First-principles data

La4SbAs2P in P2/m / r2SCAN+rVV10 / λ at the reflectance dip: 520 nm / R at the reflectance dip: 30 %
LaPdIn in #189 / r²SCAN / λ at the reflectance dip: 690 nm / R at the reflectance dip: 51 %
CaLaTe2 in #166 / r2SCAN+rVV10 / λ at the reflectance dip: 580 nm / R at the reflectance dip: 13 %
Rh4Zn3Ga in #139 / r²SCAN / λ at the reflectance dip: 600 nm / R at the reflectance dip: 46 %